Simulation summary

At the BEEF-vdW level, Li on the Pd site in PdTl2 [I4/mcm, #140] (1 out of 8) shows a density of states within about 0.4 eV of the Fermi level of 0.418 states/eV per atom. At the r2SCAN meta-GGA level, Mg5Ag6Al [C2/m, #12] shows a density of states within about 0.4 eV of the Fermi level of 0.255 states/eV per atom. At the HSEsol level, the neutral N interstitial in 1T-platinum(IV) selenide [P-3m1, #164] (27-atom simulation cell) shows a density of states within about 0.4 eV of the Fermi level of 0.159 states/eV per atom. At the HSE06 hybrid DFT level, Ca on the Rh site in Ti2Rh [I4/mmm, #139] (Ca doping level: 20%) shows a density of states within about 0.4 eV of the Fermi level of 0.441 states/eV per atom. According to r2SCAN+rVV10, Ga on the Pt site in CoPtGe4 [R-3m, #166] (1 out of 4) has a density of states within about 0.4 eV of the Fermi level of 0.343 states/eV per atom. According to HSE06 hybrid DFT, a neutral missing Sn atom (next to 8 In and 4 Sn) in In4Sn5 [I4/mmm, #139] (27-atom simulation cell) has a density of states within about 0.4 eV of the Fermi level of 0.432 states/eV per atom. At the HSEsol level, a neutral In interstitial in Mg14InBi [P-6m2] (48-atom cell) shows a density of states within about 0.4 eV of the Fermi level of 0.369 states/eV per atom. At the SG4 level, Zr5Te6 [P-3m1, #164] shows a density of states within about 0.4 eV of the Fermi level of 0.583 states/eV per atom. At the HSE06 hybrid DFT level, Zn on the Pd site (4-fold site) in LaPd2Al2 [P4/nmm, #129] (1 out of 16) shows a density of states within about 0.4 eV of the Fermi level of 0.578 states/eV per atom. According to WC, Zn on the Ag site in PtAg2Cu3 [Pmmm, #47] (1 out of 12) has a density of states within about 0.4 eV of the Fermi level of 0.335 states/eV per atom. At the r2SCAN+D3(BJ) level, Na on the Zr site in WC-type zirconium monotelluride (Na doping level: 4.17%) shows a density of states within about 0.4 eV of the Fermi level of 0.329 states/eV per atom. At the GGA-PBEsol level, Re on the Ru site in Ba3LaRu2O9 [P63/mmc, #194] (1 out of 4) shows a density of states within about 0.4 eV of the Fermi level of 0.401 states/eV per atom, a spin polarisation near the Fermi level of -45.30 %, a net spin moment of the cell of 3 μB and a largest spin moment on one atom of 0.749 μB. According to r2SCAN+SOC, Sn on the Sb site in Sr2PtNSb [P4/mmm, #123] (1 out of 6) has a density of states within about 0.4 eV of the Fermi level of 0.294 states/eV per atom. According to N12, the neutral O interstitial in Hf4Zr3N7 [C2/m, #12] (42-atom simulation cell) has a density of states within about 0.4 eV of the Fermi level of 0.299 states/eV per atom. According to r2SCAN+D3(BJ), C substituting for Si (site 2 of 4) in HfTi4Mo3Si8 [Pmm2] (1 in 16) has a density of states within about 0.4 eV of the Fermi level of 0.552 states/eV per atom. At the GGA-PBEsol level, neutral antisite Al on the Sr sublattice in SrAl [Cmcm, #63] (32-atom simulation cell) shows a density of states within about 0.4 eV of the Fermi level of 0.692 states/eV per atom. At the GGA-PBEsol level, a neutral missing Ga atom in Ba4SrGaAl5 [P-6m2, #187] (44-atom simulation cell) shows a density of states within about 0.4 eV of the Fermi level of 0.630 states/eV per atom. At the GGA-PBEsol level, VS2 (vanadium(IV) sulfide) [P42/mnm, #136] shows a density of states within about 0.4 eV of the Fermi level of 0.750 states/eV per atom, an elastic constant C11 of 88.55 GPa, an elastic constant C12 of 192.7 GPa, an elastic constant C13 of 65.34 GPa, an elastic constant C33 of 188.8 GPa and an elastic constant C44 of 74.69 GPa. According to GGA-PBEsol, RhCoNiAl3 [P3m1, #156] has a density of states within about 0.4 eV of the Fermi level of 0.550 states/eV per atom, a spin polarisation near the Fermi level of 1.42 % and a largest spin moment on one atom of 0.389 μB. According to GGA-PBEsol, Ta on the Nb site in NbMo5 [C2/m, #12] (1 out of 6) has a density of states within about 0.4 eV of the Fermi level of 0.584 states/eV per atom. According to GGA-PBEsol, a neutral Ag vacancy (site 3 of 4) in Ag5Al7 [Pm] (24-atom cell) has a density of states within about 0.4 eV of the Fermi level of 0.304 states/eV per atom. According to rev-vdW-DF2, Ru on the Pd site in delafossite PdCoO2 (1 out of 7) has a density of states within about 0.4 eV of the Fermi level of 0.447 states/eV per atom, a spin polarisation near the Fermi level of -11.51 % and a net spin moment of the cell of 0.901 μB. At the r2SCAN meta-GGA level, a neutral O interstitial in HfFe2B2 [I4/mmm] (40-atom cell) shows a density of states within about 0.4 eV of the Fermi level of 0.439 states/eV per atom, a spin polarisation near the Fermi level of -8.05 %, a net spin moment of the cell of 1.355 μB and a largest spin moment on one atom of 1.980 μB. According to r2SCAN+D3(BJ), Nb2SSe3 [P-6m2, #187] has a density of states within about 0.4 eV of the Fermi level of 0.709 states/eV per atom.